Computed values

r²SCAN predicts that Al substituting for Zn in Rb2ZnGeSe4 [I-42m] (1 in 4) has a lattice parameter along the a axis of 8.298 angstrom, a cell length c of 6.628 angstrom, a doped-site bond distance d_avg, averaged over the 4 nearest neighbours of 2.427 angstrom and a relative change in volume per atom of 0.193 %. HSE06 gives BaMgAg2In(100) [I-4m2] (film 4.5 angstroms in thickness) (remark: doubtful: it includes the strain energy of another functional's geometry) a γ_surf of 0.65 J m⁻².